* antiparallel bilayer of boron phosphide on WS2 in AbA Cb stacking, stacking listed bottom to top, anions in uppercase, layers strained to a common in-plane lattice constant: HSE06-D3(BJ) on r2SCAN+rVV10 geometries (remark: not checked against measurements; sensitive to the layer spacing, which this method didn't relax) energy relative to AbA Ba stacking -36.03 meV per unit cell